Computed values

| formula | symmetry | case | functional | remark | result | lab value |
|---|---|---|---|---|---|---|
| 2H-copper(I) gallium oxide | P63/mmc | -1% [0001] uniaxial strain | PBEsol+D3(BJ) | doubtful | harmonic mean of the directional hole effective masses 3.229 m0 | - |
| Ruddlesden-Popper Ba2ZrO4 | - | +2% [001] uniaxial strain | OFR2 | - | theoretical Eg (direct) 3.386 eV | - |
| intermetallic Y3Zn2Ga | P-3m1 | +2.4% (0001) biaxial strain, out-of-plane dimension fixed | r2SCAN | - | density of electronic states g(E) within roughly 0.2 eV on either side of the Fermi level 0.734 states/eV per atom; E_strain 13.26 meV atom⁻¹; mean in-plane stress σ∥ (positive = tensile) 3.699 GPa | - |
| intermetallic Mn3CoGa4 | P4/mmm | - | r2SCAN | - | density of electronic states g(E) within roughly 0.2 eV on either side of the Fermi level 0.420 states/eV per atom; degree of spin polarisation around EF -15.01 %; maximum local spin moment 2.966 Bohr magnetons | - |
| TaSn | F-43m | - | mBEEF | - | density of electronic states g(E) within roughly 0.2 eV on either side of the Fermi level 1.077 states/eV per atom; average vF 3.020 10⁵ m/s | - |
| Cu2CdGeSe4 | C2 | - | r2SCAN | - | mass density 5.616 g/cc; average nearest-neighbour interatomic distance 2.437 Å | Cu2CdGeSe4 (stannite, I-42m): density = 5.707 g/cm³ (300 K, X-ray) |
| C14H4Te12 | P21 | - | rev-vdW-DF2 | doubtful: it includes the strain energy of another functional's geometry | ΔEf 0.7 eV per atom | - |
| intermetallic Rh4Ru | R-3m | cell parameters taken from Rh4Ni | HSEsol | - | theoretical energy band gap 0.0 eV | - |
| Hf2SnGeO8 | Cmmm | - | r2SCAN | - | shear sound speed (polycrystalline) 3.778 km/s; θD from the mean sound velocity 554.3 K | - |
| In2S2Te | R3m | -1.5% [0001] uniaxial strain | r²SCAN+D3(BJ) | - | average strain perpendicular to the loading direction 0.255 % | - |
| Ta2Se3 | P21/m | +1.5% uniaxial strain along [100] | PET-OMAD-S (machine-learned potential) | - | V/N 20 A^3/atom | - |
| InAl2GaP3Sb | Ima2 | - | AK13 | - | harmonic mean of the directional hole effective masses 0.309 m0 | - |